crystal & symmetry & case & functional & remark & formation energy E$_{f}$ [eV] \\
\hline
antifluorite Mg2Ge & Fm-3m & neutral Ge vacancy, 24-atom cell, Mg-rich & AM05 & doubtful: it includes the strain energy of another functional's geometry & 1.6 \\